CaMn$_{3}$Ge$_{2}$ (P6$_{3}$/mmc, #194)
functional: r²SCAN
site moments (Ge): -0.10 μB

EuPtH$_{6}$ (R$\bar{3}$m, #166)
functional: r²SCAN
site moments (Eu): 6.77 μB

K3CeY2Se6 (C2/m)
functional: r2SCAN+rVV10
site moments (Ce): 1.01 μB

Yb(IO$_{3}$)$_{3}$·2H$_{2}$O (P$\bar{1}$, #2)
functional: r2SCAN+rVV10
site moments (Yb): 0.95 μB

K$_{3}$GdI$_{6}$ (C2, #5)
functional: r2SCAN+rVV10
site moments (Gd): 7.01 μB

CeNbO4 (I41/a)
functional: r2SCAN+U
site moments (Ce): 0.95 μB

MnFe$_{2}$Ru (I4/mmm, #139)
functional: r²SCAN
site moments (Mn): -3.52 μB
site moments (Fe): 2.92 μB
site moments (Ru): 0.46 μB

Sr$_{3}$CrAs$_{3}$ (Cmce, #64)
functional: r2SCAN+rVV10
site moments (Cr): 2.93 μB